{"compound": "InGaZnO4 with an amorphous structure", "system": "hydroxyl's H at interstitial H (charge -1; with two electrons trapped on metals)", "method": "LAK on r2SCAN geometries", "remark": "such values missed their lab check, which had only other elements; a learned potential made the glass; some sites may ionize in a larger cell; some sites aren't minima in HSE06; most sites include a lasting rearrangement of the glass; most sites are probably less stable than at charge +1", "size of the quadrupole coupling C_Q of ²H (mean over 64 sites) [MHz]": 0.241, "size of the quadrupole coupling C_Q of ²H (lowest of 64 sites) [MHz]": 0.145, "size of the quadrupole coupling C_Q of ²H (highest of 64 sites) [MHz]": 0.308, "scatter (1σ) of the size of the quadrupole coupling C_Q of ²H (over 64 sites) [MHz]": 0.039, "size of the quadrupole coupling C_Q of ²H (mean over the 5 sites where its O is bonded to 2 Ga) [MHz]": 0.232}
{"compound": "a-In-Zn-O (cation ratio In:Zn = 1:3)", "system": "H on metal at interstitial H (charge -1)", "method": "HSE06 on r2SCAN geometries", "remark": "such values missed their lab check, which had only other elements; a learned potential made the glass; some sites may ionize in a larger cell; some sites aren't minima in HSE06; some sites include a lasting rearrangement of the glass; most sites probably have a lower form", "size of the quadrupole coupling C_Q of ²H (mean over the 15 sites where it's bonded to 2 Zn) [MHz]": 0.057, "size of the quadrupole coupling C_Q of ²H (mean over the 3 sites where it's bonded to 3 Zn) [MHz]": 0.061}